m-Hf<sub>0.5</sub>Zr<sub>0.5</sub>O<sub>2</sub> (001) slab in vacuum (P21/c, 6 cation layers), layer-ordered Hf/Zr, (2×1) surface cell, no adsorbates, 1 Ba on Hf sites with 1 O vacancy per 53 Å² cell, dopants in the first cation layer on the face with the lower pre-doping vacuum level / r2SCAN+rVV10 (remark: not checked against measurements; includes a lasting rearrangement of the host) / average effective coordination number (ECN) of barium atoms: 4.2 / average Ba bond length: 2.597 Å / mean QTAIM charge of Ba: 1.60 e / minimum Ba–oxygen vacancy separation: 2.54 Å / avg. bond-vector change (far from dopants): 0.02 Å